Crystal & Symmetry & Method & Result \\
\hline
Al1 Ga9 Y2 & P4/mmm, no. 123 & r2SCAN & Y 4d orbital occupancy per atom 2.4; occupied Y 4d band centre relative to E$_F$ -2.78 eV; Ga 4s orbital occupancy per atom 1.1; occupied Ga 4s band centre relative to E$_F$ -5.89 eV; Ga 4p orbital occupancy per atom 1.9; occupied Ga 4p band centre relative to E$_F$ -3.76 eV \\
samarium oxysulfide & P$\bar{3}$m1, no. 164 & r2SCAN & Sm 5d orbital occupancy per atom 1.4; samarium 5d band centre (filled states only, valence band top at zero) -2.67 eV; O 2p orbital occupancy per atom 4.9; oxygen 2p band centre (filled states only, valence band top at zero) -2.37 eV; S 3p orbital occupancy per atom 4.8; sulfur 3p band centre (filled states only, valence band top at zero) -1.33 eV \\
Ga1 Sc2 Zn3 & Fmmm, no. 69 & r2SCAN & Ga 4p orbital occupancy per atom 3.3; occupied Ga 4p band centre relative to E$_F$ -2.57 eV \\
Al1 Ca1 Mg6 & Amm2, no. 38 & r2SCAN & Al 3p orbital occupancy per atom 3.5; occupied Al 3p band centre relative to E$_F$ -2.19 eV \\
chromium diselenide & P6$_3$/mmc, no. 194 & r²SCAN+rVV10 & Cr 3d orbital occupancy per atom 5.0; chromium 3d band centre (filled states only, valence band top at zero) -2.01 eV; Se 4p orbital occupancy per atom 4.3; selenium 4p band centre (filled states only, valence band top at zero) -2.82 eV \\
OsC$_6$N$_4$H$_8$Cl$_4$ & P$\bar{1}$, no. 2 & r²SCAN+rVV10 & Os 5d orbital occupancy per atom 6.0; osmium 5d band centre (filled states only, valence band top at zero) -3.18 eV; C 2p orbital occupancy per atom 2.8; carbon 2p band centre (filled states only, valence band top at zero) -5.33 eV; N 2p orbital occupancy per atom 3.3; nitrogen 2p band centre (filled states only, valence band top at zero) -6.49 eV \\
Cs2 Se1 Te2 Ti1 & P$\bar{1}$, no. 2 & r²SCAN+rVV10 & Te 5p orbital occupancy per atom 4.8; tellurium 5p band centre (filled states only, valence band top at zero) -1.00 eV; Se 4p orbital occupancy per atom 4.8; selenium 4p band centre (filled states only, valence band top at zero) -2.43 eV \\
Ir2 Sc1 Si4 & Pnma, no. 62 & r2SCAN & Sc 3d orbital occupancy per atom 2.0; occupied Sc 3d band centre relative to E$_F$ -2.84 eV; Ir 5d orbital occupancy per atom 8.1; occupied Ir 5d band centre relative to E$_F$ -4.18 eV; Si 3p orbital occupancy per atom 2.7; occupied Si 3p band centre relative to E$_F$ -4.67 eV \\
Nb1 Rh1 Ta1 V1 & P4mm, no. 99 & r2SCAN & Rh 4d orbital occupancy per atom 8.2; occupied Rh 4d band centre relative to E$_F$ -3.61 eV \\
Pd2Pt7CuSb2 & Cmmm & r2SCAN & Sb 5s orbital occupancy per atom 1.6; occupied Sb 5s band centre relative to E$_F$ -10.04 eV; Sb 5p orbital occupancy per atom 3.1; occupied Sb 5p band centre relative to E$_F$ -5.08 eV \\
TiPdAl2 & P4/mmm & r2SCAN & Ti 3d orbital occupancy per atom 3.0; occupied Ti 3d band centre relative to E$_F$ -1.40 eV; Pd 4d orbital occupancy per atom 9.4; occupied Pd 4d band centre relative to E$_F$ -4.17 eV; Al 3p orbital occupancy per atom 2.3; occupied Al 3p band centre relative to E$_F$ -3.56 eV \\
Hg1 Np1 O8 P2 & C2/m, no. 12 & r²SCAN+U & Hg 5d orbital occupancy per atom 9.8; mercury 5d band centre (filled states only, valence band top at zero) -5.70 eV; Np 6d orbital occupancy per atom 1.4; neptunium 6d band centre (filled states only, valence band top at zero) -4.66 eV; Np 5f orbital occupancy per atom 3.7; neptunium 5f band centre (filled states only, valence band top at zero) -0.92 eV \\
Zn4FeSe5 & R3m & r2SCAN & Zn 3d orbital occupancy per atom 10; zinc 3d band centre (filled states only, valence band top at zero) -7.32 eV; Fe 3d orbital occupancy per atom 6.4; iron 3d band centre (filled states only, valence band top at zero) -3.12 eV; Se 4p orbital occupancy per atom 5.1; selenium 4p band centre (filled states only, valence band top at zero) -3.43 eV \\
As1 B2 Ir5 Mg2 & P4/mbm, no. 127 & r2SCAN & As 4p orbital occupancy per atom 3.5; occupied As 4p band centre relative to E$_F$ -5.88 eV \\
Ge4 Ni15 Rh1 & P4/mmm, no. 123 & r2SCAN & Ni 3d orbital occupancy per atom 8.8; occupied Ni 3d band centre relative to E$_F$ -2.13 eV; Rh 4d orbital occupancy per atom 8.3; occupied Rh 4d band centre relative to E$_F$ -3.32 eV; Ge 4s orbital occupancy per atom 1.5; occupied Ge 4s band centre relative to E$_F$ -9.90 eV \\
C$_{15}$H$_{23}$AlSi & P$\bar{1}$, no. 2 & r²SCAN+rVV10 & Al 3p orbital occupancy per atom 1.3; Si 3p orbital occupancy per atom 1.9; silicon 3p band centre (filled states only, valence band top at zero) -4.49 eV; C 2p orbital occupancy per atom 3.3; carbon 2p band centre (filled states only, valence band top at zero) -4.38 eV; H 1s orbital occupancy per atom 0.6 \\
Al6 Ni1 Zn2 & P$\bar{6}$2m, no. 189 & r2SCAN & Ni 3d orbital occupancy per atom 8.9; occupied Ni 3d band centre relative to E$_F$ -2.82 eV; Zn 3d orbital occupancy per atom 9.9; occupied Zn 3d band centre relative to E$_F$ -8.03 eV; Al 3p orbital occupancy per atom 2.3; occupied Al 3p band centre relative to E$_F$ -4.31 eV \\
Th2RuIr3Si4 & P-4m2 & r2SCAN & Th 6d orbital occupancy per atom 2.8; occupied Th 6d band centre relative to E$_F$ -3.17 eV; Th 5f orbital occupancy per atom 0.6; occupied Th 5f band centre relative to E$_F$ -2.16 eV; Ru 4d orbital occupancy per atom 7.5; occupied Ru 4d band centre relative to E$_F$ -2.60 eV \\
Al1 Ba5 O11 Pd2 & Pnma, no. 62 & r2SCAN & Ba 5p orbital occupancy per atom 5.9; occupied Ba 5p band centre relative to E$_F$ -10.91 eV; Pd 4d orbital occupancy per atom 7.8; occupied Pd 4d band centre relative to E$_F$ -4.11 eV; Al 3p orbital occupancy per atom 0.8; occupied Al 3p band centre relative to E$_F$ -3.06 eV \\
N2 Tb4 Te3 & Pnna, no. 52 & r²SCAN+rVV10 & Tb 5d orbital occupancy per atom 1.7; terbium 5d band centre (filled states only, valence band top at zero) -2.45 eV; N 2p orbital occupancy per atom 4.0; nitrogen 2p band centre (filled states only, valence band top at zero) -2.22 eV; Te 5s orbital occupancy per atom 1.7; tellurium 5s band centre (filled states only, valence band top at zero) -10.47 eV \\
CoRuAs4 & P2/m & r2SCAN & As 4p orbital occupancy per atom 3.3; arsenic 4p band centre (filled states only, valence band top at zero) -3.85 eV \\
Ga1 Rh5 Y2 Zn2 & P4/mbm, no. 127 & r2SCAN & Y 4d orbital occupancy per atom 2.1; occupied Y 4d band centre relative to E$_F$ -2.68 eV; Rh 4d orbital occupancy per atom 8.5; occupied Rh 4d band centre relative to E$_F$ -2.13 eV; Zn 3d orbital occupancy per atom 9.9; occupied Zn 3d band centre relative to E$_F$ -7.24 eV \\
Ba2 Cu3 Ge4 In1 & P$\bar{4}$m2, no. 115 & r2SCAN & In 5p orbital occupancy per atom 2.2; occupied In 5p band centre relative to E$_F$ -4.10 eV; Ge 4s orbital occupancy per atom 1.6; occupied Ge 4s band centre relative to E$_F$ -8.17 eV; Ge 4p orbital occupancy per atom 3.3; occupied Ge 4p band centre relative to E$_F$ -2.53 eV \\
K$_2$C$_4$O$_2$S$_2$·2H$_2$O & P2$_1$/c, no. 14 & r²SCAN+rVV10 & O 2p orbital occupancy per atom 4.8; oxygen 2p band centre (filled states only, valence band top at zero) -4.64 eV; S 3p orbital occupancy per atom 4.4; sulfur 3p band centre (filled states only, valence band top at zero) -2.31 eV \\